DFT (r2SCAN) run on orthorhombic YbMgSi in Pnma finished: volume = 21.8 A^3/atom